| Crystal | Symmetry | Theory | Remark | Computed extent of unoccupied surface states into the band gap [eV] | Computed band gap narrowing due to occupied surface states [eV] | Computed total extent of surface states into the band gap [eV] |
|---|---|---|---|---|---|---|
| chalcopyrite MgSiAs2 | I-42d | a search for surface states (r2SCAN) | may differ on a face or cut of like energy | 0.44 | 0.00 | 0.44 |